DFT results

## monoclinic Ag$_2$HgSnSTe$_3$ (Cm, monoclinic), at 4 GPa
DFT-PBEsol results
unit-cell parameter a: 8.494 Å
unit cell dimension b: 8.747 Å
c lattice constant: 7.283 Å
density: 7.185 g/cc
average nearest-neighbor distance: 2.545 Å
shortest S–neighbor distance in the first coordination shell: 2.402 Å

## rhombohedral Hg$_2$Zn$_5$S$_4$Se$_3$ (R3m, rhombohedral)
DFT-PBEsol results
enthalpy of formation: -0.56 eV per atom

## hexagonal ScCuSi (P6$_3$/mmc, hexagonal)
hybrid DFT (HSE06) results
enthalpy of formation: -0.67 eV per atom

## tetragonal PtAu (P4/mmm, tetragonal), 3/3 superlattice
DFT-PBEsol results
near-Fermi-level density of states (DOS, window half-width ≈ 0.4 eV): 0.877 states/eV per atom
Drude ħω_p (rms average over x, y and z): 5.771 eV
Drude ħω_p (ab-plane component): 6.182 eV
c-axis Drude plasma frequency: 4.847 eV
directionally averaged resistivity–mean free path product: 7.762 10⁻¹⁶ Ω m²
resistivity–mean free path product in the basal plane: 6.736 10⁻¹⁶ Ω m²

## rhombohedral CaNiF$_6$ (R$\bar{3}$, rhombohedral), uniaxial strain ∥ [1$\bar{1}$00]: +3%
PET-MAD-S 1.6+D3(BJ) (machine-learned potential) results
strain energy E$_s$: 0.785 meV atom⁻¹
applied uniaxial stress (σ > 0 for tension): 0.676 GPa

## trigonal TaPt$_2$S$_3$Se$_3$ (P3m1, trigonal)
DFT (LDA) results
remark: doubtful: it includes the strain energy of another functional's geometry
enthalpy of formation: -0.58 eV per atom

## monoclinic Mg$_3$Te$_2$S (Cc, monoclinic), biaxially strained by -1.5% in the (001) plane
DFT-PBEsol results
remark: without LO-TO splitting
highest Γ-point phonon frequency: 326 1/cm

## monoclinic Mg$_2$Cd$_2$Te$_3$S (Cm, monoclinic)
DFT (r2SCAN) results
enthalpy of formation: -0.91 eV per atom

## rhombohedral HfZrGeP (R3m, rhombohedral)
MS-B86bl results
atomic volume: 19.2 Å^3/atom

## monoclinic MgCdSnSeS$_2$ (Cm, monoclinic)
r2SCAN+D3(BJ)-ATM results
atomic volume: 21.6 Å^3/atom

## orthorhombic K$_2$PdClBr$_3$ (Amm2, orthorhombic)
GW (G0W0 from r2SCAN) results
calculated bandgap energy: 3.58 eV

## trigonal GaAl$_2$As$_3$ (P3m1, trigonal), same cell size and shape as InAl$_2$As$_3$
SCAN0 results
calculated minimum vertical band gap: 2.200 eV

## YVSe4 (I41/amd)
DFT (r2SCAN) results
atomic volume: 27.8 Å^3/atom

## LaCu4Pd (F-43m)
vdW-DF2 results
near-Fermi-level density of states (DOS, window half-width ≈ 0.2 eV): 0.588 states/eV per atom

## monoclinic GaIn$_4$BAs$_6$ (Cm, monoclinic)
hybrid DFT (HSE06) results
atomic volume: 24.7 Å^3/atom

## tetragonal V$_3$Re (P4/mmm, tetragonal)
DFT (r2SCAN) results
remark: without LO-TO splitting
highest Γ-point phonon frequency: 338 1/cm

## orthorhombic Hf$_2$TiN (Immm, orthorhombic)
PBEsol+DMFT results
long-time d-shell moment in the paramagnet (maximum over sites): 0.096 Bohr magnetons
largest equal-time local magnetic moment of any d shell: 1.548 Bohr magnetons
ratio of the quasiparticle effective mass to the band mass: 1.094

## LaAgSi2 (Cmcm)
DFT (r2SCAN) results
lowest zone-center optical phonon frequency (negative if imaginary): 82.39 1/cm

## NiAs-type titanium arsenide, at 8 GPa
DFT-PBEsol results
atomic volume: 16.1 Å^3/atom

## cubic Zr$_2$AgGa (Fm$\bar{3}$m, cubic)
DFT (LDA) results
remark: doubtful: it includes the strain energy of another functional's geometry
enthalpy of formation: -0.32 eV per atom

## monoclinic W$_2$SeS$_2$Te (Cm, monoclinic)
hybrid DFT (HSE06) results
calculated minimum vertical band gap: 1.028 eV

## FeAs2O (Pmc21)
r2SCAN+D3(BJ) results
enthalpy of formation: -0.45 eV per atom

## KLiSnS2 (C2/m)
DFT (LDA) results
remark: doubtful
direction-averaged hole mass m$_h$ (harmonic mean): 2.122 m_0

## rhombohedral Au$_2$In$_3$Sn (R3m, rhombohedral)
PET-OMAD-S (machine-learned potential) results
enthalpy of formation: -0.22 eV per atom